Calculated properties

Co substituting for Si at the Σ9 (221)[11̄0] symmetric tilt grain boundary of fluorite CoSi₂, areal solute density 2.36 atoms/nm²
functional: DFT-r2SCAN
remark: a lower, rearranged form isn't counted
shortest Co-Si contact: 2.34 angstrom
min. Co-Co interatomic distance, d_min: 2.57 angstrom
Co solute Bader net charge: -0.15 e
increase in normal expansion over the pure, solute-free grain boundary: -0.11 angstrom